- [Bi(C2H7O7P2)(H2O)7]²⁺(aq), dodecahedral, singlet, ligand bound by 1 phosphoryl O, protonated at alcohol O and phosphoryl O ×3; ligand, in any protonation state: 1-hydroxyethane-1,1-diphosphonate: ωB97M-V/SMD//B3LYP-D4 with 12 explicit outer waters net IAO charge on the outer-sphere waters 0.59 e
- aqueous [Cd(C2HO4)(H2O)5]⁺, octahedral, singlet, ligand bound by 1 carboxyl O, protonated at carboxyl O; ligand, in any protonation state: oxalate: ωB97M-V/SMD//B3LYP-D4 with 12 explicit outer waters net IAO charge on the outer-sphere waters 0.36 e
- [Hf(C6H4NO2)(OH)(H2O)5]²⁺(aq), dodecahedral, singlet, ligand bound by 1 carboxyl O and 1 ring N; ligand, in any protonation state: picolinate: ωB97M-V/SMD//B3LYP-D4 with 12 explicit outer waters net IAO charge on the outer-sphere waters 0.58 e